First-principles data

formula & symmetry & system & theory & radial distance R of the 4 nearest P atoms from As [angstrom] & harmonic arsenic–phosphorus stretch constant for the 4 closest phosphorus atoms [eV/Å²] \\
\hline
cubic InP & F-43m & arsenic substituting for indium (AsIn), charge +2 & DFT-PBEsol & 2.39 & 4.6 \\